First-principles data

[r²SCAN] BaSr (space group Pm-3m), Na substituting for Ba, 1 in 16 (remark: doubtful: it includes the strain energy of another functional's geometry): substitution energy = 0.23 eV
[vdW-DF-C09] ferric oxide(10-11) slab (space group R-3c, No. 167), 7.8-Å-thick slab: density of states within about 0.2 eV of the Fermi level = 0.675 states/eV per atom, spin polarisation near the Fermi level = -53.21 %, largest spin moment on one atom = 2.588 μB
[r²SCAN] PtNiSi2(100) slab (space group Pmn21, No. 31), 7.0-Å-thick slab: work function = 4.93 eV
[LAK] W2Pt4NiSi5 (space group Pm, No. 6): density of states within about 0.4 eV of the Fermi level = 0.397 states/eV per atom
[r²SCAN] HfVN2 (space group P-6m2), neutral Hf interstitial, 32-atom cell: largest shift of a host atom = 0.290 Å
[HSE06@PBE] Cd2ZnS2Se (space group Imm2), (010) surface, 6.1 Å film: electron affinity = 3.60 eV
[DFT-LDA] ordered W0.5Mo0.5Se2 (space group P-6m2, No. 187), neutral tungsten vacancy, 24-site supercell (remark: doubtful): net spin moment of the cell = 0.013 μB
[GGA-PBE] GaAl2PAs2(11-20) slab (space group P3m1, No. 156), 5.9-Å-thick slab (remark: doubtful: it includes the strain energy of another functional's geometry): surface energy = 0.75 J/m²
[Stillinger-Weber (force field)] HgZnSeTe(11-20) slab (space group R3m, No. 160), 8.6-Å-thick slab: surface energy = 0.63 J/m²
[DFT-LDA] Hf3MoN4 (space group Pmn21): volume = 11.0 Å³ per atom
[GGA-PBEsol] Y2PCl3 (space group P4/mmm), O substituting for P, 1 in 4: lattice constant a = 5.479 Å, lattice constant c = 5.203 Å, mean distance from the doped site to its 4 nearest neighbours = 2.693 Å, change in volume per atom = -0.250 %
[PET-OMat-S (machine-learned potential)] NaGe2N3 (space group Cmc21): volume = 12.6 Å³ per atom
[revPBE] niobium carbide(0001) slab (space group P63/mmc, No. 194), 8.9-Å-thick slab (remark: doubtful: it includes the strain energy of another functional's geometry): surface energy = 1.53 J/m²; vs measured: NbC (Fm-3m): mean surface energy 2.35 J/m²
[r²SCAN] Sr3As2O8 (space group R-3m), Sn substituting for As, 1 in 4: computed widest gap near the Fermi level = 3.606 eV, computed gap between filled and empty levels = 0.000 eV
[GGA-PBE] YSc2N3(001) slab (space group Immm, No. 71), 14.7-Å-thick slab: work function = 3.55 eV
[PW91] RuIr6 (space group C2/m), neutral Ir vacancy (next to 9 Ir and 3 Ru), 28-atom cell, Ru-rich (remark: doubtful: it includes the strain energy of another functional's geometry): formation energy = 1.93 eV